DFT results

At the RPA@r²SCAN level, C3NbTa3W2 [P3m1, #156] (ordered P3m1 structure with 25% unlike-atom pairs) shows an energy relative to the P3m1 ordering with 0% unlike pairs of -19.64 meV per atom.
At the r2SCAN level, Mo2S2Se2Te2W [P3m1, #156] (ordered P3m1 structure with 4% unlike-atom pairs) (remark: doubtful: it includes the strain energy of another functional's geometry) shows an energy relative to the P3m1 ordering with 0% unlike pairs of -1.226 meV per atom.
At the r2SCAN level, C6Si2V3W [P3m1, #156] (ordered P3m1 structure with 33% unlike-atom pairs) (remark: doubtful: it includes the strain energy of another functional's geometry) shows an energy relative to the P3m1 ordering with 0% unlike pairs of -17.17 meV per atom.